Within r²SCANh, Ba2Y2O5 (C2/m, monoclinic) is found to have a calculated minimum direct energy gap of 4.30 eV, a ρ of 5.68 g cm⁻³ and a formation energy with respect to competing phases of 58 meV atom⁻¹.

iron arsenic sulfide (P2_1/c, monoclinic) was studied in r²SCANh, where its calculated minimum direct energy gap equals 1.65 eV, its calculated energy gap including spin-orbit interaction equals 1.37 eV, its ρ equals 6.41 g cm⁻³ and its formation energy with respect to competing phases equals 196 meV atom⁻¹. In the lab, it shows a band gap of 0.78 eV and a density of 6.2 g/cm³ (arsenopyrite, X-ray density).

Y6MoO12 (R-3, rhombohedral) was studied in HSE06, where its calculated minimum direct energy gap equals 3.72 eV and its calculated energy gap including spin-orbit interaction equals 3.63 eV.

Cu2HgSiSe3S (Cm, monoclinic) was studied in HSE06, where its calculated minimum direct energy gap equals 1.08 eV and its calculated energy gap including spin-orbit interaction equals 1.05 eV.

orthorhombic La2CoO4 (Cmce, orthorhombic) was studied in HSE06, where its calculated minimum direct energy gap equals 3.52 eV, its ρ equals 6.87 g cm⁻³ and its formation energy with respect to competing phases equals 41 meV atom⁻¹.

Within r²SCAN+rVV10, ordered Mg0.2Hg0.8Te (I-4m2, tetragonal) is found to have a calculated minimum direct energy gap of 0.10 eV.

rhombohedral BiFeO3 (R3c) was studied in HSE06, where its calculated minimum direct energy gap equals 3.57 eV, its ρ equals 8.27 g cm⁻³ and its formation energy with respect to competing phases equals 25 meV atom⁻¹. As measured, it has a density of 8.37 g/cm³.

Within HSE06, HgGa4As4S (I-4, tetragonal) is found to have a calculated minimum direct energy gap of 0.89 eV and a calculated energy gap including spin-orbit interaction of 0.78 eV.

MgCdZn2O4 (I-42m, tetragonal) was studied in HSE06, where its calculated minimum direct energy gap equals 2.48 eV, its calculated energy gap including spin-orbit interaction equals 2.48 eV, its ρ equals 5.35 g cm⁻³ and its formation energy with respect to competing phases equals 53 meV atom⁻¹.

GdLu3S6 (P21/m) was studied in HSE06, where its calculated minimum direct energy gap equals 1.77 eV.

Within HSE06, Cd3BeSe4 (I-42m, tetragonal) is found to have a calculated minimum direct energy gap of 2.07 eV and a calculated energy gap including spin-orbit interaction of 1.93 eV.

Within HSE06, K2CoO2 (P2_1/c, monoclinic) is found to have a calculated minimum direct energy gap of 3.64 eV.

zinc-blende GaP (F-43m) was studied in r²SCAN, where its calculated minimum direct energy gap equals 2.36 eV. When it is measured, the smallest direct gap is 2.74 eV (gap at the Γ point).

Within r²SCANh, AgCuZnSnTe4 (I-4, tetragonal) is found to have a calculated minimum direct energy gap of 0.48 eV and a ρ of 5.94 g cm⁻³.

AgMgGaSe3 (Cm) was studied in HSE06, where its calculated minimum direct energy gap equals 1.31 eV, its calculated energy gap including spin-orbit interaction equals 1.24 eV, its ρ equals 4.74 g cm⁻³ and its formation energy with respect to competing phases equals 26 meV atom⁻¹.

Within HSE06, BaMg(BO3)F (P-6, hexagonal) is found to have a calculated minimum direct energy gap of 6.87 eV, a calculated energy gap including spin-orbit interaction of 5.96 eV, a ρ of 4.21 g cm⁻³ and a formation energy with respect to competing phases of 0 meV atom⁻¹.